Simulation summary

| compound | method | remark | result |
|---|---|---|---|
| I4/mcm CuAl2(110) on Pm-3m Ni3Si(100), fit 3 | r²SCAN+rVV10 | - | work of separation W$_{sep}$ 4.85 J m⁻²; shortest distance across the interface 2.25 angstrom; work function difference (CuAl$_{2}$ minus Ni$_{3}$Si) -0.523 eV |
| P$\bar{3}$m1 SrZn$_{2}$P$_{2}$(0001)/P6$_{3}$mc CdS(10$\bar{1}$0) interface | r²SCAN+rVV10 | - | work of separation W$_{sep}$ 0.959 J m⁻²; shortest distance across the interface 2.34 angstrom; interface dipole potential -0.820 eV |
| Ba(110) on Ta-terminated ε-Fe2N-structured Ta$_{2}$N(10$\bar{1}$1) | r²SCAN+rVV10 | - | work of separation W$_{sep}$ 2.25 J m⁻²; W$_{adh}$ (upper limit 2 × metal surface energy) 0.798 J m⁻²; contact angle (CA) 0 deg; interface spacing 1.95 angstrom |
| Pm-3m HoMg(100) on C2/m TaTe2(20-1) | r²SCAN+rVV10 | - | work of separation W$_{sep}$ 1.93 J m⁻²; shortest distance across the interface 2.97 angstrom; work function difference (HoMg minus TaTe$_{2}$) -1.91 eV |
| Pm-3m TmIn3(110) on P4/nmm CaHBr(001) | r²SCAN+rVV10 with HSE06 band edges | this method failed a lab check: a barrier's change between two metals on one substrate; 4f levels left out | n-type Schottky barrier 0.751 eV; p-type Schottky barrier 4.40 eV |
| F-43m GaAs(110) on R-3m KLuS2(10-14) | r²SCAN+rVV10 | - | work of separation W$_{sep}$ 0.523 J m⁻²; shortest distance across the interface 2.42 angstrom; interface dipole potential 1.28 eV |
| R$\bar{3}$m KBiS$_{2}$(10$\bar{1}$4)/F$\bar{4}$3m LiZnP(110) heterojunction | r²SCAN+rVV10 with HSE06 band edges | - | valence-band edge of KBiS$_{2}$ above that of LiZnP -1.61 eV; conduction-band edge of KBiS$_{2}$ above that of LiZnP -1.77 eV |
| In$_{3}$Zr/a-HfO$_{2}$ stack | r²SCAN | a learned potential made the glass; this method failed a lab check: effective work function on HfO₂ | metal gate effective work function 3.89 eV |